compound; method; remark; result
Cl_O defect in a-In-Ga-Zn-O with a cation ratio of In:Ga:Zn = 2:2:1; r2SCAN; "a learned potential made the glass; not checked against measurements; a lower hop is often missed; one hop doesn't show how mobile it is; the sites that gave a value needn't be typical"; SD of the lowest hop barrier over sites, Cl hopping at charge +1 0.45 eV
an O vacancy in amorphous In-Ga-Zn oxide (In:Ga:Zn = 2:1:3); HSE06; "a learned potential made the glass; not checked against measurements"; site-to-site spread (SD) of the lowest single-jump vacancy barrier, q = +2 0.34 eV
O interstitial in an amorphous In-Zn mixed oxide (In:Zn = 1:2 by moles of metal); HISS; "a learned potential made the glass; not checked against measurements; it may sooner change its charge at most sites; a lower hop is often missed"; standard deviation over sites of the lowest single-hop barrier (charge 0, the O-O bond passes to another pair of O) 0.25 eV
substitutional Cl on the O site in amorphous In-Zn-O (In:Zn = 2:1); r2SCAN; "a learned potential made the glass; not checked against measurements; only 4 of 8 sites gave a value; a lower hop is often missed; one hop doesn't show how mobile it is; the sites that gave a value needn't be typical"; SD of the lowest hop barrier over sites, Cl hopping at charge +1 0.93 eV
substitutional Cl on the O site in amorphous In-Zn-O (In:Zn = 1:1); DD-PBE0; "a learned potential made the glass; not checked against measurements; a lower hop is often missed; one hop doesn't show how mobile it is"; SD of the lowest hop barrier over sites, Cl hopping at charge +1 0.51 eV
interstitial F in a non-crystalline In-Ga-Zn mixed oxide (In:Ga:Zn = 10:1:1 by moles of metal); r2SCAN; "a learned potential made the glass; not checked against measurements; a lower hop is often missed; one hop doesn't show how mobile it is; the sites that gave a value needn't be typical"; SD of the lowest hop barrier over sites, F hopping at charge -1 0.49 eV
missing oxygen atom in amorphous In-Ga-Sn oxide with In, Ga and Sn in the atomic ratio 4:1:1; DD-PBE0; "a learned potential made the glass; not checked against measurements; only 6 of 24 sites gave a value; in r2SCAN it would probably ionise first at most sites; a larger cell would probably lower r2SCAN's barrier at some sites"; site-to-site spread (SD) of the lowest single-jump vacancy barrier, q = 0 0.99 eV
interstitial H in a non-crystalline In-Sn-Zn mixed oxide (In:Sn:Zn = 1:1:1 by moles of metal); HSE06; "a learned potential made the glass; not checked against measurements; in r2SCAN it would probably ionise first at some sites; a larger cell would probably lower r2SCAN's barrier at some sites"; spread (1σ) over sites in the smallest single-hop diffusion barrier of H among the cations, charge state -1 0.52 eV
H-occupied O vacancy in amorphous In-Sb oxide with In:Sb = 5:1; r2SCAN; "a learned potential made the glass; not checked against measurements; in r2SCAN it would probably ionise first at some sites"; "site-to-site standard deviation of the minimum single-hop barrier from metal-bound H to a hydroxyl, q = +1 0.53 eV; spread (1σ) over sites in the smallest single-hop diffusion barrier of H among the cations, charge state +1 0.65 eV"
H interstitial in an amorphous In-W mixed oxide (In:W = 5:1 by moles of metal); r2SCAN; "a learned potential made the glass; not checked against measurements; in r2SCAN it would probably ionise first at some sites"; "site-to-site standard deviation of the minimum single-hop barrier from metal-bound H to a hydroxyl, q = -1 0.38 eV; spread (1σ) over sites in the smallest single-hop diffusion barrier of H among the cations, charge state -1 0.24 eV"
interstitial H in a non-crystalline In-Hf-Zn mixed oxide (In:Hf:Zn = 3:1:2 by moles of metal); r2SCAN; "a learned potential made the glass; not checked against measurements; in r2SCAN it would probably ionise first at some sites"; "spread (1σ) over sites in the smallest single-hop diffusion barrier of H among the cations, charge state -1 0.30 eV; site-to-site standard deviation of the minimum single-hop barrier from metal-bound H to a hydroxyl, q = -1 0.46 eV"
interstitial H in a non-crystalline In-Al-Zn mixed oxide (In:Al:Zn = 3:1:2 by moles of metal); r2SCAN; "a learned potential made the glass; not checked against measurements"; σ of the lowest one-hop proton barrier to another O over sites, charge +1 0.33 eV